1. KLaVO4 (space group P2_1/m, no. 11): r2SCAN+rVV10 (remark: the magnetic order is undecided) magnetic moment 0.0 μB per atom